PBEsol+D3(BJ) gives tetragonal CaBe2Ge2(100) (space group No. 129) (12.1 Å film) a work function φ of 3.90 eV.
GGA-PBEsol gives a (100)-oriented slab of HfZrSi2 (about 11 Å thick (on the ordered crystal's own axes), with Sc for the outermost Zr) a work function φ of 3.61 eV.
PW91 predicts that B substituting for C in a sheet of C (1 in 32) has a work function φ of 5.18 eV.
r²SCAN gives a (110) slab of tetragonal TaTe4 (tantalum tetratelluride) (space group No. 124) (9.2 Å film) (remark: doubtful) a work function φ of 4.02 eV.